Ba2CaNBi (space group P4/mmm, no. 123); GGA-PBEsol; density: 5.910 g/cm³; mean distance to the nearest neighbour: 2.831 Å; lattice constant a: 5.555 Å; lattice constant c: 4.897 Å; mean distance from Ba to its 2 nearest neighbours: 2.777 Å; mean distance from Ca to its 2 nearest neighbours: 2.448 Å
omega-Ti, substitutional scandium (11-fold site), doped with 11.1% scandium; LDA; density of states within about 0.4 eV of the Fermi level: 1.121 states/eV per atom
HfNbS4 (space group P-3m1, no. 164); r2SCAN+D3(BJ); energy of formation: -1.54 eV per atom
WAl4 (space group I4/m); GGA-PBE; lattice constant a: 6.568 Å; lattice constant c: 3.586 Å; density: 6.265 g/cm³; mean distance to the nearest neighbour: 2.667 Å; shortest distance between two atoms: 2.648 Å [measured: WAl4 (Cm): density = 6.04 g/cm³ (X-ray)]
ordered Sn0.25Si0.75C (space group P-43m, no. 215), bismuth incorporated on the tin sublattice, 1 out of 8; PBE+D3(BJ) (remark: doubtful: it includes the strain energy of another functional's geometry); substitution energy: 2.86 eV
MgS (space group P63mc, no. 186), neutral magnesium self-interstitial, 64-site supercell; r²SCAN; net spin moment of the cell: 0.000 μB; largest spin moment on one atom: 0.000 μB
ordered W0.5Mo0.5O2, ultrathin sheet; rev-vdW-DF2; electron affinity: 5.57 eV
L12 Fe3Pd, (111)-oriented surface, 6.5 Å thick layer; r²SCAN; net moment: 2.33 μB per atom